Calculated properties

Q: What does PBE+D3(BJ) give for orthorhombic SiS<sub>2</sub> (under biaxial strain of +2.4% in the (100) plane)?
A: The calculated band gap is 2.60 eV.